First-principles data

r²SCAN+rVV10 run on InI2 (space group P-3m1) finished: mass per unit volume = 5.48 g/cm³, energy above the lowest-energy combination of other phases = 100 meV atom⁻¹, atomisation energy per atom = 2.33 eV per atom, density of states at the Fermi level = 0.70 per eV per atom; vs measured: InI2 (Pnna): density 4.71 g/cm³ (298 K)